When Li+Zr co-substituted rocksalt GaN (cation-site fractions: 12.5% Li, 25% Zr) (stress-free, one quasi-random Ga30Zr12Li6N48 cell) is calculated with r2SCAN+rVV10, the Ga effective coordination number is 4.6, the mean bond length around Ga is 2.042 Å, the Li effective coordination number is 5.1, the mean bond length around Li is 2.237 Å, the Zr effective coordination number is 5.8 and the mean bond length around Zr is 2.200 Å.